First-principles data

With DFT-r2SCAN, we obtain for an In atom (bonded to 5 O; 3.53 Å from the defect) at an O vacancy holding two H (charge 0; as two H on metals; the missing O was bonded to 2 In and 1 Zn; nearest metals In at 2.0 Å, In at 2.4 Å, Zn at 3.2 Å, Ga at 3.3 Å and Ga at 3.6 Å) in amorphous InGaZnO4 (remark: not checked against measurements; a learned potential made the glass; with the core hole its sign may differ) an initial-state contribution to the In 1s binding energy shift from the average over In atoms in the defect-free film of 0.06 eV and an initial-state In 1s core-level binding energy shift relative to the same atom in the defect-free structure of -0.01 eV.